Calculated properties

SrCa3O4 [Pm-3m] | r2SCAN meta-GGA | enthalpy of formation: -3.11 eV atom⁻¹
orthorhombic SrCu$_2$Al$_3$ [#63], (110) surface plane | r2SCAN meta-GGA (remark: on the Sr side of (110), with the saddle 0.42 eV below the gas) | r2SCAN activation energy for H$_2$O dissociation from the gas phase: 0.00 eV
orthorhombic ZnGaSnSb$_3$ [#44] | r²SCAN+rVV10 | density: 5.66 g/cm^3 | decomposition energy (negative if stable): 32 meV/atom | cohesive energy of the solid: 2.85 eV atom⁻¹ | N(E$_F$): 0.00 per eV per atom
orthorhombic SiO$_2$ [#72] | r2SCAN meta-GGA | enthalpy of formation: -3.02 eV atom⁻¹ [experiment: SiO2 (α quartz, P3121): formation enthalpy -911 kJ/mol (298.15 K)]
rhombohedral Sn$_5$Te$_6$ [#166] | r²SCAN+rVV10 | bulk modulus: 37 GPa
monoclinic HfO2 [P21/c] | a search for surface states (r²SCAN) | theoretical in-gap extent of unoccupied surface states below the bulk CBM: 0.00 eV | theoretical extent of occupied surface states into the band gap: 0.40 eV | theoretical total in-gap energy width of surface states: 0.40 eV
triclinic Mg$_3$Al$_4$Rh(HPO$_4$)$_4$(PO$_4$)$_4$·8H$_2$O [#1] | r2SCAN meta-GGA | shear modulus: 30 GPa | E-modulus: 72 GPa
hexagonal Mn$_3$Ni [#194] | r2SCAN meta-GGA | shear modulus: 65 GPa | E-modulus: 163 GPa
hexagonal BiScO$_2$ [#194] | r2SCAN meta-GGA | degree of elongation of the equilibrium particle shape: 1.16 | flatness of the Wulff construction: 1 | percentage of total facet area from the dominant form in the equilibrium morphology: 37 % | average surface energy of the equilibrium crystal shape: 0.78 J/m² | formation energy of a 5-nanometer particle: -2.446 eV atom⁻¹ | sphericity of the equilibrium crystal shape: 0.95
orthorhombic Nb$_3$GaN [#63] | r2SCAN meta-GGA | average volume per atom: 14.5 Å3/atom
tetragonal LaPt$_3$As [#129] | r2SCAN meta-GGA | density: 13.72 g/cm^3 | decomposition energy (negative if stable): 36 meV/atom | cohesive energy of the solid: 5.77 eV atom⁻¹ | N(E$_F$): 0.36 per eV per atom
Ba2Y2O5 [C2/m], carriers: electrons | HSE06 hybrid DFT | effective mass m* of electrons along the axis of smallest mass from the HSE06 hybrid functional: 0.56 m_e | m$_e$* (HSE06, heaviest direction): 0.94 m_e | assured DOS mass m$_d$* for electrons from HSE06: 1.13 m_e | electron Fermi-surface complexity factor calculated with the HSE06 hybrid functional: 2 | assured Fermi surface complexity factor for electrons from HSE06: 2 | HSE06 minimum direct CB1–CB2 splitting near the CBM: 1.64 eV
rhombohedral BiMgO$_3$ [#146] | HSE06 hybrid DFT | theoretical E$_g$^dir: 2.61 eV
Cd8Zn23MnTe32 [P-42m] | r²SCAN+rVV10 (remark: the magnetic order is undecided) | maximum atomic magnetic moment μ$_{max}$: 4.36 Bohr magnetons | saturation magnetisation μ_0M_s: 0.03 T | energy of the lowest non-ferromagnetic order relative to the ferromagnetic state: 0.0 meV per magnetic atom
trigonal In$_{16}$Ge$_{15}$RuTe$_{48}$ [#157] | HSE06 hybrid DFT | theoretical E$_g$: 0.95 eV
monoclinic Ni$_6$Zn$_5$Al [#10] | r2SCAN meta-GGA | average volume per atom: 11.6 Å3/atom
LaCu4Zn8 [I4/mmm] | r2SCAN meta-GGA | shear modulus: 31 GPa | E-modulus: 84 GPa
orthorhombic AgZn$_2$F$_5$ [#63] | HSE06 hybrid DFT | theoretical E$_g$: 3.41 eV
Y5SiTe4 [C2/m], (31-2) surface | RPBE | RPBE ΔE$_{ads}$(*N): -0.88 eV
2H-TaTe2 [P63/mmc] | r²SCAN+rVV10 (remark: the magnetic order is undecided) | maximum atomic magnetic moment μ$_{max}$: 0.45 Bohr magnetons | saturation magnetisation μ_0M_s: 0.00 T | magnitude of the spin polarisation of the Fermi-level density of states: 0.00 % | energy of the lowest non-ferromagnetic order relative to the ferromagnetic state: 0.0 meV per magnetic atom
orthorhombic CoTe$_2$O$_5$ [#62], (011) surface plane | r²SCAN+U | adsorption energy of H$_2$O at a cation site: -0.60 eV | adsorption energy of NH$_3$ at a cation site: -0.69 eV | ΔΔE_ads(H$_2$O − NH$_3$) at a metal/metalloid ion site: 0.09 eV
CuBe2GaTe4 [I-42m] | r²SCAN+rVV10 | enthalpy of formation: -0.37 eV atom⁻¹
orthorhombic K$_2$CaBr$_4$ [#55] | G₀W₀@r²SCAN (with r²SCAN's spin-orbit coupling added) | theoretical minimum direct band gap (G0W0+SOC): 7.14 eV | theoretical ΔE$_g$ (direct minus fundamental, SOC-corrected G0W0): 0.00 eV
antifluorite Ca$_2$Sn | HSE06 hybrid DFT | theoretical E$_g$^dir: 1.22 eV | theoretical energy gap including spin-orbit interaction: 0.93 eV [experiment: Ca2Sn (PbCl2 type, Pnma): band gap 0.9 eV; Ca2Sn (Pnma): band gap 0.9 eV (298 K)]